Q: What does hybrid DFT (HSE06) give for the platinum silver fluoride PtAgF6 in P-31c, #163?
A: The density of states within about 0.4 eV of the Fermi level is 0.587 states/eV per atom.

Task: estimate the DFT (LDA) result for a Cd-on-In substitution in Mg2NbIn intermetallic in P4/mmm, #123 (1/8 substitution).
Answer: density of states within about 0.4 eV of the Fermi level 0.434 states/eV per atom

Q: What does DFT (LDA) give for Mo4MnB2Si in Fmmm, #69 (remark: not the ground state)?
A: The density of states within about 0.4 eV of the Fermi level is 0.618 states/eV per atom, the spin polarisation near the Fermi level is 15.05 % and the largest spin moment on one atom is 2.221 μB.

Q: What does hybrid DFT (HSE06) give for Zr3Pd2NiAl3 intermetallic in P-62m, #189?
A: The density of states within about 0.4 eV of the Fermi level is 0.319 states/eV per atom.

Q: What does hybrid DFT (HSE06) give for Mg4SbAsN in Cmcm?
A: The density of states within about 0.4 eV of the Fermi level is 0.360 states/eV per atom.

Q: What does DFT (PBEsol) give for Zr substituting for Au in TiAu2 in I4/mmm (1 in 18)?
A: The density of states within about 0.4 eV of the Fermi level is 0.776 states/eV per atom, the spin polarisation near the Fermi level is 8.70 %, the net spin moment of the cell is 1.787 μB and the largest spin moment on one atom is 0.626 μB.

Task: estimate the DFT (PBEsol) result for NiAs-type TiS.
Answer: density of states within about 0.4 eV of the Fermi level 0.564 states/eV per atom

Q: What does vdW-DF3-opt1 give for W3GaAl3Ge2 in C2?
A: The density of states within about 0.4 eV of the Fermi level is 0.357 states/eV per atom.